* Co2RhTa4Se12 in C2/m: r²SCAN+rVV10 resistivity times mean free path along worst axis 766 ×10⁻¹⁶ Ω m²
* Al16 Co3 Sc4 in #123: r2SCAN meta-GGA resistivity times mean free path along worst axis 68.2 ×10⁻¹⁶ Ω m²
* Cu1 Ti2 Zr1 in #123: r2SCAN meta-GGA resistivity times mean free path along worst axis 31.5 ×10⁻¹⁶ Ω m²
* Rh2CrGe in I4/mmm: r2SCAN meta-GGA resistivity times mean free path along worst axis 32.9 ×10⁻¹⁶ Ω m²
* Ag1 Bi1 Ti6 in #38: r2SCAN meta-GGA resistivity times mean free path along worst axis 49.2 ×10⁻¹⁶ Ω m²
* Pd15 Sn1 Y4 in #123: r2SCAN meta-GGA resistivity times mean free path along worst axis 39.7 ×10⁻¹⁶ Ω m²
* Al2 Bi1 Pd9 in #123: r2SCAN meta-GGA resistivity times mean free path along worst axis 17.6 ×10⁻¹⁶ Ω m²
* Ag3 Sb4 Sc1 Sr2 in #115: r²SCAN+rVV10 resistivity times mean free path along worst axis 273 ×10⁻¹⁶ Ω m²
* Am5CmN6 in #12: r2SCAN meta-GGA resistivity times mean free path along worst axis 22.9 ×10⁻¹⁶ Ω m², spin polarisation of current 100 %
* B2 Ni5 Sr1 in #71: r2SCAN meta-GGA resistivity times mean free path along worst axis 23.0 ×10⁻¹⁶ Ω m²
* HfCoNiPt in Pmmm: r2SCAN meta-GGA resistivity times mean free path along worst axis 33.6 ×10⁻¹⁶ Ω m², spin polarisation of current -20 %
* ordered Ta0.5Nb0.5 in #11: r2SCAN meta-GGA resistivity times mean free path along worst axis 6.08 ×10⁻¹⁶ Ω m²
* Ga3 Ni3 Zn1 in #166: r2SCAN meta-GGA resistivity times mean free path along worst axis 8.35 ×10⁻¹⁶ Ω m²
* Ir9 Nb2 Ti1 in #123: r2SCAN meta-GGA resistivity times mean free path along worst axis 13.1 ×10⁻¹⁶ Ω m²
* Al1 Y1 Zr2 in #63: r2SCAN meta-GGA resistivity times mean free path along worst axis 24.7 ×10⁻¹⁶ Ω m²
* Ca1 Pd1 Sr3 in #12: r2SCAN meta-GGA resistivity times mean free path along worst axis 53.6 ×10⁻¹⁶ Ω m²
* Pd8ZnSb2 in Immm: r2SCAN meta-GGA resistivity times mean free path along worst axis 20.6 ×10⁻¹⁶ Ω m²
* Ga1 Ge2 La1 Pd1 in #119: r2SCAN meta-GGA resistivity times mean free path along worst axis 31.9 ×10⁻¹⁶ Ω m²
* FeNiPt in Cc: r2SCAN meta-GGA resistivity times mean free path along worst axis 14.0 ×10⁻¹⁶ Ω m², spin polarisation of current 70 %
* Dy5Ni2In4 in Pbam: r2SCAN meta-GGA resistivity times mean free path along worst axis 46.2 ×10⁻¹⁶ Ω m²
* Cm3P2S in #71: r2SCAN meta-GGA resistivity times mean free path along worst axis 51.1 ×10⁻¹⁶ Ω m²
* Au1 Bi3 Ni1 in #11: r²SCAN+rVV10 resistivity times mean free path along worst axis 22.8 ×10⁻¹⁶ Ω m²
* Ca2NiPt4Si3 in P-4m2: r2SCAN meta-GGA resistivity times mean free path along worst axis 22.1 ×10⁻¹⁶ Ω m², spin polarisation of current 14 %
* CrPt8 in I4/mmm: r2SCAN meta-GGA resistivity times mean free path along worst axis 5.95 ×10⁻¹⁶ Ω m², spin polarisation of current 4 %